DFT results

Q: What does r2SCAN+SOC give for an atomically thin sheet of ordered HfS0.5Te1.5 [C2/m, monoclinic] (2 layers)?
A: The average DOS within approximately ±0.2 eV of the Fermi level is 0.158 states/eV per atom.

Q: What does vdW-DF3-opt1 give for a (001) slab of cesium tetrafluoroborate (CsBF4) [Pnma, orthorhombic] (11.5 Å film)?
A: The computed min. direct gap is 7.268 eV.

Task: estimate the LDA result for a (110) film of NbO (about 10 Å thick, with Sb for the outermost Nb).
Answer: average DOS within approximately ±0.2 eV of the Fermi level 0.542 states/eV per atom

Q: What does r²SCAN give for the (101) surface of CaLa2Pt2 [P4/mbm] (14.4 Å film)?
A: The E_vac − EF is 2.8 eV.